Simulation summary

When a surface Ti atom (bonded to 5 N, and to N of the adsorbate; 1.1 Å below the adsorbate-free surface's top heavy atom; one of 2 alike) beside adsorbed atomic N on (111) surface of TiN with a full NH overlayer where the next nitrogen layer would lie (adsorbed at a surface density of 1.08 × 10¹⁴ per cm²) is calculated with r2SCAN+rVV10 (remark: an idealized termination; a bond of the surface opens), the minimum Ti–N bond length is 2.05 Å, the longest Ti–N bond length is 2.13 Å and the Ti(surface)-N(adsorbate) bond distance is 1.99 Å.